DFT results

Compound & Symmetry & Functional & Misfit strain for the best simple symmetry-preserving match to Ni(111) [%] \\
\hline
LaCrTeO6 & P312 & DFT (r2SCAN) & 4.8 \\